one-shot HSE06 on r2SCAN+rVV10 orbitals and geometries gives an unsupported 6-cation-layer (111) slab cleaved from ferroelectric o-ZrO2 (Pca21) (polar axis c, with 1 × (OH⁻ added on the positive face and H⁺ added on the negative face), doped with 1 La for Zr and 1 interstitial H per 46 Å² cell, dopants in the outermost cation layer at the polarization's positive face) (remark: not checked against measurements) an energy to dissolve hexagonal La2O3 along with H2O in the host and precipitate monoclinic ZrO2 of -2.134 eV per La.